Computed values

extra cadmium atom in porous organosilicate glass (SiCOH) with a 2:3 methyl-to-Si ratio, q = +2, midgap Fermi level, mean over the most stable site in each supercell / r²SCAN+rVV10 on r²SCAN geometries (remark: not checked against measurements; the glass is a bond-switching model) / solution energy with bulk cadmium as the reference state: 3.69 eV / solution energy relative to a free Cd atom: 2.35 eV
Pt interstitial in a-Al2O3, q = +4, midgap Fermi level, mean over the most stable site in each supercell / DD-PBE0 on r²SCAN geometries (remark: not checked against measurements; a learned potential made the glass; charge or spin leaves the guest in some cells; an electronic state is unsure) / solution energy relative to a free Pt atom: 2.87 eV
dititanium nitride (P42/mnm), Re_i defect / optB86b-vdW on r²SCAN geometries (remark: not checked against measurements; a lower, disordered structure isn't counted) / E_sol(Re) vs. bulk Re: 5.77 eV
titanium nitride (Fm-3m), Ga_N defect, Δμ_i ≤ 0 and vacancy E_f ≥ 0 as the only bounds on the rich limits, no limits from other compounds / RPBE on r²SCAN geometries (remark: not checked against measurements) / dissolution energy of Ga from bulk Ga (Ti-rich): 4.61 eV / dissolution energy of Ga from bulk Ga (N-rich): 6.37 eV
titanium monosilicide (Pnma), S bound to the Ti vacancy, S with 1 Si and 4 Ti neighbours, host Si off its lattice sites, vacancy formation included, μ_S from S2 gas, μ_Ti from elemental Ti / PBEsol on rescaled r²SCAN geometries (remark: not checked against measurements) / energy of solution ΔE_sol (ZPE not included): 2.22 eV / energy of dissolution (r2SCAN ZPVE included): 2.25 eV
additional zinc atom in an amorphous SiBCN matrix containing 8% hydrogen, charge state q = 0, lowest-energy site per supercell, averaged over supercells / DFT-r2SCAN (remark: not checked against measurements; the glass is a bond-switching model; the guest binds to a flaw of the glass in some cells; the glass settled further in some cells) / solution energy with bulk zinc as the reference state: -1.02 eV / solution energy relative to a free Zn atom: -2.49 eV
Ni interstitial in a-GeO2, q = -1, midgap Fermi level, mean over the most stable site in each supercell / DFT-r2SCAN (remark: not checked against measurements; a learned potential made the glass; charge or spin leaves the guest in some cells) / solution energy with bulk nickel as the reference state: 2.95 eV / solution energy relative to a free Ni atom: -1.64 eV
TiSi2 (Cmcm), Al on Si's site, the lowest of the inequivalent sites / DFT-r2SCAN (remark: not checked against measurements) / solution energy of Al relative to bulk Al and bulk Si: -0.12 eV
an extra Ta atom in amorphous TaN, relaxed from the largest voids, mean over sites / PBEsol on r²SCAN geometries (remark: not checked against measurements; a learned potential made the glass; an estimate, as the glass settled further at some sites) / solution energy with bulk tantalum as the reference state: -0.05 eV
rhodium silicide (Pnma), I bound to the Si vacancy, I coordination: 6 Rh + 4 Si, vacancy E_f included, I ref.: HI with H2 evolved, Si ref.: pure element / RPBE on rescaled r²SCAN geometries (remark: not checked against measurements) / energy of solution ΔE_sol (ZPE not included): 3.95 eV / energy of dissolution (r2SCAN ZPVE included): 3.98 eV
amorphous GeS2, one Ne atom, at one cell's lowest site, centred 3.13 Å from the nearest atom of the undisturbed glass, closest contact Ne to S 3.15 Å / PBE0-D3(BJ) on r²SCAN+rVV10 geometries (remark: not checked against measurements; a learned potential made the glass) / dissolution energy (referenced to the free gas, negative if favorable): -0.04 eV
TiRu (Pm-3m), C bound to the Ti vacancy, C coordinated by 4 Ru and 1 Ti, vacancy formation energy included, C referenced to diamond and removed Ti to elemental Ti / RPBE on rescaled r²SCAN geometries (remark: not checked against measurements) / energy of solution ΔE_sol (ZPE not included): 4.46 eV
tantalum hemicarbide (P-3m1), Bi_Ta defect, Δμ_i ≤ 0 and vacancy E_f ≥ 0 as the only bounds on the rich limits, no limits from other compounds / RPBE on r²SCAN geometries (remark: not checked against measurements) / dissolution energy of Bi from bulk Bi (Ta-rich): 5.29 eV / dissolution energy of Bi from bulk Bi (C-rich): 4.30 eV
Ta (Im-3m), Ar trapped at a vacancy, Ar next to 9 Ta, including the vacancy's formation, Ar taken from Ar gas / PBEsol on rescaled r²SCAN geometries (remark: not checked against measurements) / energy of solution ΔE_sol (ZPE not included): 7.08 eV / energy of dissolution (r2SCAN ZPVE included): 7.11 eV
aluminum (Fm-3m), one iodine atom captured by a single vacancy, vacancy creation plus I insertion from an I2 gas reservoir, I–Al coordination number 12 / PBEsol on rescaled r²SCAN geometries (remark: not checked against measurements) / energy of solution ΔE_sol (ZPE not included): 2.34 eV / energy of dissolution (r2SCAN ZPVE included): 2.35 eV
Zr interstitial in a-Ti38B25N37, atom relaxed after insertion at the largest voids, unweighted mean over sites / DFT-r2SCAN (remark: not checked against measurements; a learned potential made the glass) / solution energy with bulk zirconium as the reference state: -1.26 eV
AlTi2N (P63/mmc), La_Al defect / DFT-r2SCAN (remark: not checked against measurements) / solution energy of La relative to bulk La and bulk Al: 3.01 eV
Au interstitial in a-SiO2, q = -1, midgap Fermi level, mean over the most stable site in each supercell / r²SCAN+rVV10 on r²SCAN geometries (remark: not checked against measurements; a learned potential made the glass) / solution energy with bulk gold as the reference state: 3.89 eV / solution energy relative to a free Au atom: 0.07 eV
palladium silicide (P-62m), Be_i defect / optB86b-vdW on r²SCAN geometries (remark: not checked against measurements) / E_sol(Be) vs. bulk Be: -0.10 eV
NbSi2 (P6222), interstitial Cu / optB86b-vdW on r²SCAN geometries (remark: not checked against measurements) / E_sol(Cu) vs. bulk Cu: 2.13 eV
trinickel silicide (Pm-3m), Mg_Si defect, Δμ_i ≤ 0 and vacancy E_f ≥ 0 as the only bounds on the rich limits, no limits from other compounds / RPBE on r²SCAN geometries (remark: not checked against measurements) / dissolution energy of Mg from bulk Mg (Ni-rich): -0.23 eV / dissolution energy of Mg from bulk Mg (Si-rich): 1.48 eV